Formula; Symmetry; System; Functional; Remark; Result
Sn2Pb3S2Se3; R3m, #160; -0.5% biaxial strain in the (11-20) plane; SevenNet-0 (machine-learned potential); without LO-TO splitting; maximum zone-center phonon frequency (no LO-TO splitting) 196 cm^-1
AlB2-type VB2; P6/mmm, #191; +1.5% shear strain between [0001] and [1-100]; r2SCAN meta-GGA; -; "density of electronic states g(E) within roughly 0.2 eV on either side of the Fermi level 0.383 states/eV per atom; mean Fermi speed 5.098 10⁵ m/s; strain energy per atom 1.246 meV per atom; shear stress 3.478 GPa"